Relaxed structures from a DFT study of Cu on In's site at the P core of the 30° Shockley partial in InP (F-43m)

They can include metastable forms and reference structures, such as a clean host or a free molecule. Learned potentials proposed many of the starting structures, and made any amorphous part.

The defect in the dipole's cell (CuIn287P288, charge -1, net moment 1 μB), relaxed in r2SCAN:
576
Lattice="22.3452 -20.4671 0.9988 21.172 20.4671 -0.9253 0 0 16.707" pbc="T T T"
P 13.007 9.786 -0.405
In 27.557 7.253 -0.254
P 27.543 9.799 -0.253
In 15.437 10.625 -0.276
In 29.932 10.765 -0.339
P 15.471 13.19 -0.253
P 17.895 6.384 -0.226
P 25.152 6.382 -0.192
In 20.314 7.226 -0.19
P 20.288 9.782 -0.207
In 22.705 10.629 -0.201
P 22.708 13.185 -0.164
In 17.899 14.037 -0.175
In 25.127 14.025 -0.198
In 25.215 3.831 -0.132
P 17.97 16.598 -0.084
P 25.144 16.585 -0.117
In 20.401 17.465 -0.06
In 15.837 0.421 0.036
In 22.935 0.415 0.029
P 13.512 -0.51 0.138
In 20.687 -2.989 0.174
In 27.996 -2.984 0.241
In 13.431 -3.094 0.301
P 30.528 -7.231 0.395
P 32.97 -3.745 0.375
Cu 11.175 -6.56 0.481
In 32.947 -6.332 0.487
P 11.218 -4.287 0.486
P 8.971 -7.198 0.614
In 6.379 -3.029 0.736
In 35.415 -2.962 0.837
P 6.398 -0.455 0.871
In 4.073 0.46 0.991
P 42.964 -0.441 1.096
In 40.576 0.43 1.158
P 4.41 2.999 1.244
P 35.656 -0.415 1.261
In 6.867 3.821 1.307
P 6.923 6.383 1.423
In 35.96 3.927 1.506
P 35.97 6.462 1.55
P 9.982 -0.663 1.627
In 9.361 7.198 1.618
P 11.891 2.915 1.719
P 33.545 3.16 1.718
In 31.145 7.329 1.698
P 31.138 9.855 1.719
In 11.796 10.662 1.666
In 14.299 3.817 1.843
P 14.245 6.379 1.764
P 28.766 6.402 1.83
P 16.656 9.785 1.824
In 26.324 10.64 1.83
In 28.81 3.853 1.886
P 21.527 6.377 1.906
In 16.669 7.224 1.852
In 23.939 7.23 1.894
P 23.911 9.783 1.884
In 19.079 10.63 1.881
P 19.098 13.19 1.917
P 26.339 13.189 1.869
In 21.519 14.04 1.934
P 19.181 2.973 1.955
P 26.423 2.973 1.963
In 21.591 3.822 1.971
P 21.575 16.6 2.025
In 23.995 17.459 1.994
P 24.177 -0.442 2.116
P 31.308 -0.447 2.057
In 12.24 0.392 2.134
In 19.335 0.42 2.136
In 26.57 0.422 2.08
In 21.945 -16.616 2.245
P 16.941 -0.435 2.185
In 33.549 0.685 2.156
P 19.535 -17.479 2.289
P 22.007 -14.058 2.333
In 24.424 -13.21 2.341
In 21.982 -6.393 2.341
P 21.926 -3.837 2.266
In 17.066 -2.997 2.296
In 24.335 -2.994 2.275
In 17.203 -13.169 2.393
P 17.195 -10.625 2.423
P 24.445 -10.65 2.373
In 19.599 -9.785 2.375
In 26.865 -9.808 2.419
P 12.234 -7.188 2.402
P 19.575 -7.232 2.356
P 26.857 -7.246 2.389
In 14.638 -6.434 2.437
P 14.689 -3.862 2.395
P 29.239 -3.834 2.365
In 10.019 -3.177 2.399
In 31.664 -2.976 2.417
In 29.279 -6.399 2.464
P 31.727 -10.69 2.564
In 12.364 -9.697 2.552
P 34.164 -7.225 2.602
In 7.606 -6.471 2.623
In 36.602 -6.412 2.824
P 7.589 -3.904 2.768
In 7.849 0.405 2.793
P 36.662 -3.847 2.91
In 39.113 -3.015 3.01
P 2.977 -0.444 3.098
P 39.369 -0.461 3.229
In 0.594 0.433 3.157
In 37.003 0.418 3.319
P 8.138 2.918 3.379
P 37.115 2.983 3.56
In 10.593 3.716 3.745
P 10.585 6.305 3.729
In 34.771 7.306 3.654
In 32.341 4.019 3.808
P 32.343 6.532 3.792
In 13.002 7.206 3.835
P 13.007 9.783 3.774
In 29.939 10.681 3.815
In 27.556 7.255 3.918
P 27.531 9.802 3.917
In 15.433 10.632 3.902
P 15.459 13.199 3.927
P 15.525 2.965 3.97
P 30.014 2.99 3.974
In 17.949 3.812 4.028
In 25.211 3.831 4.043
P 17.889 6.373 3.953
P 25.153 6.384 3.982
In 20.309 7.222 3.989
P 20.291 9.781 3.97
In 22.709 10.635 3.974
P 22.729 13.194 4.01
In 17.889 14.037 4.007
In 25.152 14.046 3.964
In 30.093 0.43 4.136
P 22.813 2.97 4.067
P 17.948 16.598 4.106
P 25.205 16.611 4.055
In 20.376 17.459 4.12
P 27.729 -0.454 4.208
P 20.579 -0.44 4.21
In 15.649 0.412 4.235
In 22.969 0.419 4.194
P 23.133 -17.475 4.333
In 25.558 -16.617 4.339
In 20.705 -2.994 4.348
In 18.343 -16.61 4.39
P 25.629 -14.058 4.434
In 20.8 -13.2 4.427
P 23.205 -7.241 4.437
In 18.348 -6.398 4.444
P 18.309 -3.842 4.377
P 25.564 -3.846 4.383
In 27.981 -2.999 4.428
P 13.218 -0.448 4.365
P 18.39 -14.054 4.468
In 28.055 -13.216 4.502
P 28.089 -10.651 4.52
P 20.811 -10.643 4.461
In 15.985 -9.783 4.525
In 23.224 -9.799 4.458
P 15.951 -7.239 4.499
In 25.622 -6.404 4.466
In 13.461 -3.012 4.461
P 13.586 -10.631 4.599
In 30.516 -9.807 4.632
P 30.529 -7.23 4.573
In 11.163 -6.402 4.571
P 32.985 -3.753 4.559
In 32.951 -6.342 4.666
P 11.052 -3.793 4.668
P 8.747 -7.243 4.773
In 6.465 -3.02 4.881
In 35.445 -2.995 5.001
P 6.745 -0.448 4.989
In 4.307 0.417 5.13
P 42.88 -0.446 5.285
In 33.545 0.678 5.306
P 35.787 -0.461 5.407
In 40.498 0.434 5.362
P 4.449 2.977 5.41
In 6.89 3.806 5.461
P 6.934 6.373 5.586
In 35.968 3.922 5.664
P 35.971 6.459 5.731
In 9.365 7.198 5.787
In 11.796 10.664 5.843
P 11.841 2.88 5.926
P 33.56 3.138 5.852
P 14.231 6.356 5.947
In 31.139 7.32 5.903
P 31.13 9.852 5.908
In 14.271 3.786 6.033
In 28.795 3.856 6.049
P 28.755 6.405 6.006
In 16.658 7.212 6.028
P 16.652 9.776 5.997
In 26.321 10.627 6.014
P 19.189 2.973 6.129
P 26.411 2.972 6.138
In 21.599 3.821 6.148
P 21.529 6.376 6.082
In 23.941 7.226 6.071
P 23.908 9.779 6.061
In 19.076 10.624 6.055
P 19.101 13.185 6.088
P 26.311 13.178 6.056
In 21.523 14.04 6.102
In 24 17.47 6.149
P 31.428 -0.406 6.199
P 21.581 16.601 6.188
P 16.965 -0.442 6.283
P 24.146 -0.447 6.308
In 19.355 0.42 6.271
In 26.53 0.421 6.284
In 21.931 -16.613 6.427
P 19.517 -17.478 6.472
P 22 -14.056 6.511
In 24.415 -13.201 6.519
P 24.444 -10.642 6.549
P 19.572 -7.234 6.539
In 21.981 -6.396 6.522
P 14.703 -3.863 6.532
P 21.92 -3.84 6.451
P 29.253 -3.821 6.541
In 17.089 -2.999 6.454
In 24.329 -2.998 6.457
In 17.206 -13.176 6.571
P 17.198 -10.629 6.607
In 19.603 -9.787 6.556
In 26.866 -9.802 6.6
P 26.862 -7.239 6.566
In 14.747 -6.422 6.598
In 29.285 -6.389 6.643
In 31.679 -2.944 6.589
In 12.103 0.385 6.559
P 31.729 -10.69 6.738
In 12.382 -9.809 6.695
P 12.348 -7.27 6.68
P 34.163 -7.225 6.784
In 7.553 -6.459 6.882
In 9.944 -3.124 6.892
In 36.596 -6.402 7.011
P 7.535 -3.909 6.991
P 36.643 -3.836 7.114
In 39.09 -2.995 7.196
P 3.007 -0.43 7.183
In 7.691 0.431 7.223
In 0.615 0.433 7.271
P 39.275 -0.437 7.433
In 36.887 0.472 7.573
P 8.094 2.957 7.58
P 9.936 -0.645 7.739
P 37.089 3.018 7.752
In 34.763 7.298 7.842
In 10.564 3.734 7.944
P 10.576 6.318 7.908
In 32.348 3.92 7.974
P 32.353 6.464 7.961
In 12.997 7.209 8.012
P 13.008 9.786 7.951
In 29.92 10.652 8.015
P 15.555 2.97 8.144
P 29.99 3.006 8.138
P 17.896 6.386 8.128
In 27.55 7.233 8.108
P 20.289 9.782 8.148
P 27.519 9.783 8.101
In 15.436 10.63 8.077
P 15.468 13.196 8.099
In 17.966 3.831 8.201
In 25.213 3.824 8.229
P 25.145 6.377 8.164
In 20.316 7.226 8.165
In 22.707 10.629 8.154
P 22.708 13.185 8.19
In 17.897 14.041 8.177
In 25.123 14.031 8.155
P 25.137 16.588 8.236
In 30.157 0.466 8.251
P 22.81 2.966 8.25
P 17.966 16.602 8.267
In 20.396 17.467 8.29
P 20.534 -0.435 8.398
P 27.776 -0.439 8.356
In 15.855 0.431 8.391
In 22.935 0.413 8.385
P 23.141 -17.477 8.499
In 25.567 -16.62 8.497
In 20.692 -2.989 8.528
P 13.52 -0.488 8.495
In 18.329 -16.61 8.575
P 18.388 -14.054 8.65
P 25.632 -14.06 8.599
In 20.797 -13.201 8.608
P 20.814 -10.644 8.64
In 23.226 -9.799 8.637
P 23.208 -7.241 8.615
In 18.352 -6.393 8.63
In 25.624 -6.4 8.642
P 18.289 -3.834 8.562
P 25.571 -3.842 8.559
In 13.547 -3.051 8.65
In 27.986 -2.986 8.6
In 28.062 -13.229 8.669
P 28.09 -10.661 8.694
In 15.98 -9.788 8.704
P 15.949 -7.235 8.701
P 32.975 -3.75 8.736
P 13.572 -10.623 8.799
In 30.516 -9.81 8.808
P 30.526 -7.234 8.751
In 11.188 -6.576 8.838
In 32.946 -6.334 8.844
P 11.224 -4.057 8.845
P 8.741 -7.278 8.972
In 6.362 -3.018 9.086
In 35.418 -2.93 9.198
P 6.398 -0.449 9.222
In 4.068 0.461 9.343
P 42.946 -0.438 9.44
In 40.55 0.428 9.501
P 35.609 -0.394 9.612
P 4.41 2.999 9.598
In 6.866 3.823 9.66
P 6.923 6.384 9.776
In 35.923 3.908 9.871
P 35.965 6.451 9.916
P 9.978 -0.654 9.983
P 33.522 3.129 10.049
In 9.361 7.198 9.972
In 11.795 10.665 10.021
P 11.892 2.913 10.073
P 14.245 6.379 10.119
In 31.15 7.304 10.065
P 31.135 9.841 10.091
In 14.3 3.817 10.2
P 28.766 6.393 10.189
In 16.669 7.225 10.206
P 16.656 9.787 10.176
P 23.91 9.781 10.24
In 19.078 10.632 10.234
In 26.324 10.633 10.203
P 26.317 13.186 10.231
P 19.184 2.973 10.311
P 26.427 2.97 10.32
In 21.595 3.821 10.329
In 28.821 3.84 10.259
P 21.528 6.376 10.261
In 23.94 7.227 10.255
P 19.097 13.192 10.269
In 21.519 14.042 10.289
P 31.264 -0.456 10.355
In 26.569 0.418 10.441
P 21.57 16.602 10.376
In 23.99 17.462 10.352
P 16.945 -0.432 10.543
P 24.174 -0.444 10.472
In 12.243 0.395 10.502
In 19.342 0.421 10.494
P 19.524 -17.482 10.643
In 21.935 -16.619 10.598
P 21.923 -3.839 10.622
In 24.332 -2.996 10.63
P 22.002 -14.061 10.687
In 24.42 -13.213 10.694
P 24.442 -10.653 10.727
In 19.602 -9.789 10.731
P 26.852 -7.251 10.743
P 19.574 -7.235 10.719
In 21.982 -6.395 10.697
P 29.228 -3.843 10.718
In 17.089 -2.99 10.659
In 33.507 0.665 10.683
In 17.197 -13.18 10.75
P 17.197 -10.632 10.783
In 26.862 -9.812 10.773
In 14.742 -6.415 10.811
In 29.272 -6.403 10.819
P 14.702 -3.852 10.77
In 9.979 -3.124 10.846
In 31.645 -2.959 10.758
P 31.727 -10.689 10.917
In 12.384 -9.803 10.929
P 12.347 -7.262 10.979
P 34.164 -7.223 10.958
In 7.559 -6.444 11.088
P 7.565 -3.889 11.127
In 36.6 -6.404 11.177
In 7.834 0.413 11.155
P 36.661 -3.841 11.265
In 39.111 -3.01 11.363
P 2.97 -0.441 11.448
In 0.583 0.433 11.503
P 39.367 -0.459 11.579
In 36.983 0.385 11.68
P 8.139 2.922 11.732
P 37.096 2.964 11.916
In 34.77 7.308 12.024
In 10.596 3.716 12.103
P 10.585 6.306 12.082
P 13.007 9.784 12.128
In 32.378 4.005 12.167
P 32.347 6.525 12.157
In 13.001 7.207 12.19
In 29.942 10.676 12.207
P 15.525 2.964 12.325
P 30.039 2.972 12.329
P 17.889 6.373 12.306
P 25.158 6.381 12.339
In 20.309 7.223 12.343
In 27.563 7.251 12.282
P 20.291 9.782 12.323
P 27.533 9.799 12.281
In 15.433 10.633 12.255
In 22.709 10.636 12.332
P 15.459 13.199 12.277
In 25.151 14.048 12.344
P 22.819 2.97 12.425
In 17.949 3.813 12.383
In 25.219 3.827 12.403
P 22.728 13.195 12.366
In 17.888 14.039 12.36
P 25.201 16.613 12.41
In 30.118 0.398 12.483
P 17.948 16.598 12.458
In 20.374 17.461 12.475
P 27.735 -0.453 12.565
P 20.586 -0.439 12.569
In 15.649 0.412 12.596
In 22.978 0.418 12.556
P 23.129 -17.476 12.684
In 18.317 -16.618 12.742
In 25.554 -16.617 12.692
P 18.31 -3.84 12.743
P 25.56 -3.849 12.738
In 20.707 -2.994 12.706
P 13.216 -0.447 12.727
P 18.386 -14.06 12.825
P 25.628 -14.058 12.787
In 20.794 -13.204 12.781
P 20.808 -10.646 12.818
In 23.221 -9.801 12.812
P 23.203 -7.243 12.793
In 18.35 -6.397 12.812
In 25.62 -6.406 12.82
In 27.975 -2.997 12.78
In 28.054 -13.216 12.856
P 28.09 -10.65 12.873
In 15.986 -9.782 12.881
P 15.953 -7.237 12.896
P 30.532 -7.227 12.925
P 32.989 -3.733 12.902
In 13.462 -3.011 12.852
P 13.589 -10.628 12.999
In 30.517 -9.803 12.986
In 32.951 -6.32 13.016
In 11.162 -6.397 13.122
P 11.052 -3.789 13.054
P 8.744 -7.248 13.168
In 6.459 -3.016 13.271
P 6.739 -0.445 13.348
In 35.458 -2.976 13.364
In 4.3 0.419 13.485
In 33.595 0.657 13.494
P 42.883 -0.444 13.638
In 40.499 0.432 13.712
P 35.841 -0.472 13.814
P 4.446 2.978 13.762
In 6.889 3.806 13.818
P 6.934 6.374 13.939
In 35.954 3.919 14.02
P 35.976 6.457 14.093
In 9.365 7.199 14.141
P 33.572 3.105 14.22
In 11.795 10.668 14.195
P 11.84 2.879 14.279
P 14.231 6.355 14.3
In 31.146 7.333 14.265
P 16.651 9.776 14.349
P 31.14 9.859 14.285
In 14.269 3.786 14.388
In 28.819 3.847 14.395
P 21.529 6.376 14.435
P 28.767 6.399 14.364
In 16.657 7.212 14.381
In 23.942 7.227 14.426
P 23.91 9.78 14.415
In 19.076 10.624 14.409
In 26.323 10.634 14.382
P 19.1 13.185 14.441
P 26.329 13.182 14.418
P 19.189 2.972 14.483
P 26.427 2.972 14.497
In 21.598 3.822 14.502
In 21.521 14.04 14.458
P 21.581 16.601 14.541
In 24.001 17.469 14.511
P 16.964 -0.444 14.638
P 31.479 -0.382 14.558
In 19.352 0.419 14.627
In 26.555 0.421 14.646
P 24.164 -0.443 14.67
P 19.513 -17.478 14.82
In 21.926 -16.613 14.777
P 21.923 -3.838 14.808
In 17.067 -3.005 14.817
In 24.332 -2.996 14.812
P 21.999 -14.056 14.864
In 17.204 -13.17 14.925
In 24.415 -13.201 14.872
P 24.444 -10.642 14.903
In 19.599 -9.786 14.911
P 19.573 -7.232 14.902
P 26.864 -7.239 14.919
In 21.981 -6.395 14.878
P 14.69 -3.869 14.911
P 29.258 -3.819 14.889
In 31.676 -2.912 14.925
In 12.094 0.385 14.927
P 17.195 -10.624 14.967
In 26.866 -9.802 14.953
In 14.644 -6.441 14.975
In 29.286 -6.385 14.992
P 31.729 -10.689 15.091
In 12.364 -9.695 15.074
P 34.162 -7.22 15.133
P 12.249 -7.186 15.26
In 7.599 -6.482 15.344
P 7.546 -3.918 15.35
In 9.979 -3.167 15.338
In 36.599 -6.41 15.366
P 36.652 -3.848 15.468
P 3.007 -0.431 15.539
In 39.095 -2.997 15.553
In 0.616 0.434 15.625
In 7.696 0.426 15.585
P 39.316 -0.442 15.806
In 36.937 0.471 15.92
P 8.092 2.956 15.934
P 9.936 -0.65 16.095
P 37.104 3.018 16.102
In 34.759 7.329 16.187
In 10.562 3.732 16.297
In 32.368 3.921 16.305
P 10.575 6.318 16.261
P 32.361 6.463 16.324
In 12.996 7.209 16.365
P 15.551 2.966 16.496
P 30.009 3.006 16.5
In 30.205 0.467 16.597
P 22.813 2.969 16.602
In 17.96 3.829 16.553
P 27.815 -0.434 16.725
P 23.14 -17.476 16.849
P 20.535 -0.433 16.751
In 18.339 -16.605 16.927
In 25.567 -16.619 16.851
P 18.288 -3.834 16.916
P 25.579 -3.837 16.913
P 18.393 -14.05 17.003
P 25.633 -14.059 16.952
In 20.8 -13.197 16.961
In 28.063 -13.228 17.023
P 28.091 -10.66 17.047
P 20.816 -10.641 16.994
In 23.227 -9.796 16.991
P 23.213 -7.238 16.969
In 18.327 -6.393 16.983
In 25.629 -6.396 16.995
In 15.96 -9.769 17.058
P 15.929 -7.222 17.056
P 13.557 -10.602 17.152
In 30.517 -9.809 17.161
